DFT results

Within DFT (r2SCAN), Sc3RhGa2 (space group P4/mmm) is found to have a unit-cell parameter a of 3.310 Å, a unit cell dimension c of 9.831 Å, a ρ of 5.815 g/cm3, a nearest-neighbor distance averaged over all atoms of 2.843 Å and a minimum atomic pair distance r_min of 2.801 Å.